When Pd5SnP (space group P4/mmm, tetragonal) is calculated with DFT-r2SCAN, the compression modulus is 171 GPa. We ran DFT-r2SCAN on VMo2B4 (space group Immm, orthorhombic) (remark: the magnetic order is undecided) and found that its magnetization M is 0.0 Bohr magnetons per atom. When Ba35GdGe16O4 (space group Pm, monoclinic) is calculated with r2SCANh (remark: the magnetic order is undecided), the highest magnetic moment on any atom is 7.24 μ_B and the saturation magnetization is 0.05 T. When alpha-GeS is calculated with rev-vdW-DF2, the ΔHf is -0.3 eV/atom. When GeS (Pnma) is measured, the formation enthalpy is -69 kJ/mol (298 K).